Calculated properties

formula; case; method; shortest F-Ni bond length between adsorbate and surface [angstrom]
XeF2 on clean Ni(111); coverage 1.20 per nm², reacted: split into Xe (unbound) and 2 × F (on Ni), 2 Xe-F bonds opened; rev-vdW-DF2; 2.03